r2SCAN meta-GGA run on monoclinic VCrC (P2₁/c) finished: Bader partial charge averaged over V sites = 1.08 e, Bader partial charge averaged over Cr sites = 0.75 e, Bader partial charge averaged over C sites = -1.83 e
r2SCAN shifted to the HSE06 gap run on tetragonal Cs₂Pb(NO₃)₂Cl₂ (I4₁/amd) finished: static index of refraction (electronic only) = 1.78, high-frequency dielectric constant = 3.17, refractive index n (λ = 589 nm) = 1.83, optical birefringence (λ → ∞) = 0.020, birefringence value (Δn) at λ = 589 nm = 0.037, Abbe number = 23
r2SCAN+rVV10 run on monoclinic PuBr₅Cl (Cm) finished: largest local spin moment inside an integration sphere = 3.99 μB
r2SCAN+rVV10 run on La3PN (P21/m) finished: second-order elastic constant C44 = 22.4 GPa, second-order elastic constant C55 = 31.0 GPa, second-order elastic constant C66 = 13.1 GPa, second-order elastic constant C15 = -6.2 GPa, second-order elastic constant C25 = -9.8 GPa, second-order elastic constant C35 = -8.2 GPa
r2SCAN meta-GGA run on hexagonal Sc₄C₂BiP (P-6m2) finished: lightness (L*) = 73, CIELAB red-green coordinate a* = -6, b* coordinate in CIELAB colour space = -1, CIELAB chroma C* = 6
r2SCAN meta-GGA run on tetragonal Pt₆SnBi (P4/mmm) finished: second-order elastic constant C11 = 242 GPa, second-order elastic constant C12 = 169 GPa, second-order elastic constant C13 = 175 GPa, second-order elastic constant C33 = 241 GPa, second-order elastic constant C44 = 43.5 GPa, second-order elastic constant C66 = 32.6 GPa
r2SCAN meta-GGA run on SrNiIn5 (P4/mmm) (remark: metallic, and in good metals electrons carry most of the heat) finished: K/G = 1.91, longitudinal sound velocity v_L = 3.55 km/s, shear wave velocity = 1.97 km/s, v_m = 2.19 km/s, Debye temperature T_D = 227 K, minimum lattice contribution to the thermal conductivity = 0.50 W/m-K
r2SCAN+U+rVV10 shifted to the HSE06 gap run on monoclinic Mg₃FeCl₈ (C2/m) finished: static index of refraction (electronic only) = 1.75, high-frequency dielectric constant = 3.06, refractive index n (λ = 589 nm) = 1.77, optical birefringence (λ → ∞) = 0.038, birefringence value (Δn) at λ = 589 nm = 0.041, Abbe number = 46